DFT results

HSE06 hybrid DFT predicts that Ca on Hf's site next to interstitial H in monoclinic HfO2 (P21/c) (charge 0, spin 1/2, about C1 symmetry, nucleus: Ca with 1 H at 2.18 Å and 7 O at 2.21 to 2.48 Å, part of the defect, 2.48 Å from the atom with the most spin) (remark: this charge is never the stable one) has a net unpaired spin inside the atomic Voronoi polyhedron of 0.007 electrons, a site-projected net spin of p character (PAW sphere) of 0.002 electrons and a d contribution to the site's PAW-sphere spin magnetisation of 0.003 electrons.